Calculated properties

Within LDA, a zinc-on-copper substitution (Zn_Cu) in infinite-layer SrCuO2 (1 in 8) is found to have an electronic density of states near the Fermi level (within about 0.4 eV) of 0.172 states/eV per atom.

an In3Se2S2(010) slab in C2/m (3.9 Å film) was studied in PBEsol, where its electronic density of states near the Fermi level (within about 0.2 eV) equals 0.634 states/eV per atom.

Cu2GeO3 in Cc was studied in HISS, where its computed minimum vertical band gap equals 2.598 eV and its hole effective mass m_h* harmonically averaged over directions equals 3.755 m₀.

The (010) surface of MgCdZnTe3 in Cm (4.5 Å film) was studied in PBEsol, where its γ_surf equals 0.3 J/m2.

Within r2SCAN, Sb substituting for Bi in Ga4As3Bi in P-43m (1 in 4) is found to have a ΔE_sub of -0.6 eV.

Ta5NbN3 in R3 was studied in HSE06, where its electronic density of states near the Fermi level (within about 0.4 eV) equals 0.342 states/eV per atom.

a ZnSi2O5(001) slab in Cmcm (14.6 Å film) was studied in LDA, where its IP equals 7.6 eV.

Mn2Al5Ga in Cmmm was studied in r2SCAN, where its total magnetic moment per atom equals 0.5 Bohr magnetons per atom.